Simulation summary

We ran r²SCAN+D3 on Lu3BS6 (space group Cmc21) and found that its net spin moment is 0.00 μB per atom.

When ScIn2S4 (space group Cmmm, no. 65) is calculated with r²SCAN+rVV10, the net spin moment is 0.00 μB per atom.